Computed values

| Compound | Space group | System | Theory | Remark | Result |
|---|---|---|---|---|---|
| t-phase HfO2 (space group P42/nmc) with 3.12 cation% Si and 3.12 cation% Ce | - | zero stress, one Hf30SiCeO64 special quasirandom structure (SQS) | HSE06 hybrid DFT | not checked against measurements; the tetragonal cell is distorted, and is tetragonal only on average | calculated electronic band gap (counting any defect levels) 4.18 eV |
| amorphous GaZnO_x (Ga/Zn = 1/5) | - | O atom (bonded to 4 Zn; to 5 Zn without the defect; 3.57 Å from the defect) at an O vacancy holding two H (charge 0; as two H on metals; the missing O was bonded to 1 Ga and 3 Zn; nearest metals Ga at 1.6 Å, Zn at 2.1 Å, Zn at 2.2 Å, Zn at 3.0 Å and Zn at 3.5 Å) | HSE06 on r²SCAN geometries | such values missed their lab check; a learned potential made the glass; includes a lasting rearrangement of the glass | ¹⁷O C_Q -3.10 MHz |
| amorphous GaZnO_x (Ga/Zn = 2/1) | - | O atom (bonded to 2 Ga and 1 Zn at 1.82 to 2.03 Å) (the higher in coupling of 2 such), pristine, quenched model 3 | LAK on r²SCAN geometries | such values missed their lab check; a learned potential made the glass | ¹⁷O C_Q 5.41 MHz |
| GaAs(110) (clean surface) | - | C atom (bonded to 3 H and Al; one of 2 alike) of intact adsorbed AlMe3, surface coverage 0.74 nm⁻² | r²SCAN ΔSCF on r²SCAN+rVV10 geometries | not checked against measurements | ΔEB(C 1s) relative to gaseous Me3Al (reference C bound to 3 H and Al) -1.00 eV; ΔBE_initial(C 1s) vs. C bonded to 3 H and Al in AlMe3(g) 0.53 eV; final-state part of the C 1s binding-energy shift vs. C bonded to 3 H and Al in gas-phase TMA -1.53 eV |
| gas-phase protolysis MoCp2Cl2 + HCl → MoCpCl3 + CpH | - | - | ωB97M-V//ωB97X-D3(BJ) | this method missed its lab check on transition metals' reaction enthalpies | ΔH_rxn at 298 K 54.7 kJ mol⁻¹; ΔG_rxn (100 °C, 1 bar) 32.5 kJ mol⁻¹; ΔG_rxn (200 °C, 1 bar) 26.8 kJ mol⁻¹; ΔG_rxn (300 °C, 1 bar) 21.4 kJ mol⁻¹; ΔG_rxn (400 °C, 1 bar) 16.1 kJ mol⁻¹ |
| the reaction cyclo[CH(SiI2)CHCHCHCH]* → (Cp)* + SiI2* on Mo/Si-terminated tetragonal MoSi2(110) | - | - | optB88-vdW//rev-vdW-DF2 | not checked against measurements | reaction energy at infinite separation of the adsorbed species 0.34 eV |
| amorphous oxide with a metal composition of In:Ga:Zn = 2:1:3 | - | O atom (bonded to 3 In and 1 Zn; 3.17 Å from the defect) at an O vacancy holding two H (charge +2; as one H on metal and a hydroxyl; the missing O was bonded to 2 In and 2 Zn; nearest metals In at 2.1 Å, In at 2.2 Å, Zn at 2.6 Å, Zn at 3.1 Å and Zn at 3.2 Å) | r2SCAN meta-GGA | not checked against measurements; a learned potential made the glass; without the cell's charged background, about 0.2 eV higher per unit of positive charge; with the core hole its sign may differ | O 1s binding energy shift without final-state effects, relative to the O average in the defect-free film -0.01 eV; O 1s binding energy shift without final-state effects, relative to the same atom in the absence of the defect 0.05 eV |
| the gas-phase ligand exchange NbBr5 + SiCl4 → NbBr4Cl + SiBrCl3 | - | - | ωB97X-D3(BJ) | - | R_Nb–Br (reacting bond in reactant 1) 2.45 angstrom; Mayer bond order in reactant 1 of the Nb–Br bond involved in the reaction 1.16; q(Nb) (Hirshfeld, reactant 1) 0.61 e; d(Si–Cl) of the reacting bond in the second reactant 2.02 angstrom; Mayer bond order of the reacting Si-Cl bond in the second reactant 1.25; Hirshfeld charge on Si in the second reactant 0.34 e |
| gaseous SiCl3(NEt2) | - | name: trichloro(diethylamino)silane | G0W0@ωB97X-D3(BJ)//ωB97X-D3(BJ) | not checked against measurements | electron binding energy of occupied level 19, numbered downward from the highest with degenerate levels taken together 21.2 eV; electron binding energy of occupied level 20, numbered downward from the highest with degenerate levels taken together 23.4 eV; electron binding energy of occupied level 21, numbered downward from the highest with degenerate levels taken together 24.7 eV; electron binding energy of occupied level 22, numbered downward from the highest with degenerate levels taken together 25.2 eV; electron binding energy of occupied level 23, numbered downward from the highest with degenerate levels taken together 26.1 eV; electron binding energy of occupied level 24, numbered downward from the highest with degenerate levels taken together 28.5 eV |
| reaction Ir(CH2CHCHCH2)(Cp)* → Ir(cyclo[CCHCHCHCH])(CH2CHCHCH2)* + H* on Ir(111) precovered with 5.6 CO per nm² | - | lateral cell area: 1.61 nm² | optB88-vdW//rev-vdW-DF2 | the same calculation in rev-vdW-DF2 missed its lab check on clean surfaces' barriers; the barrier may be too low, as DFT didn't follow the whole path; any barrier to entering the layer is left out | apparent activation barrier, referenced to the gas-phase reactant -0.84 eV |
| low-density amorphous form of SiO2 | - | reaction Si-O + HCl → Si-Cl + H-O of one molecule with one Si-O bond, attack on Si bonded to 4 O, cleaving one typical 1.62 Å bond to O that bridges 2 Si at 123° | PBE0-D3(BJ) on r²SCAN+rVV10 geometries | the glass is a bond-switching model | calculated zone-centre energy gap of the cell prior to the molecule's arrival 8.24 eV; calculated reactant-state energy gap of the cell at the Gamma point (molecule alongside) 7.75 eV; calculated supercell bandgap at the Γ point in the transition state 7.21 eV; calculated HOMO–LUMO gap of the product cell at Γ 7.82 eV |
| WC (tungsten carbide) | P-6m2 | freestanding 0.71-nm-thick (0001)-oriented thin film, thickness 5 atomic layers, two W-terminated surfaces, plus an ordered top-side H adlayer, areal density 6.8 at./nm², T = 300 K, I ∥ [11-20] | r2SCAN meta-GGA | not checked against measurements | ballistic conductance per unit width at E − EF = -0.2 eV 5.06 G₀/nm; ballistic conductance per unit width at E − EF = -0.1 eV 5.70 G₀/nm; ballistic conductance per unit width at E − EF = +0.1 eV 5.82 G₀/nm; ballistic conductance per unit width at E − EF = +0.2 eV 5.53 G₀/nm |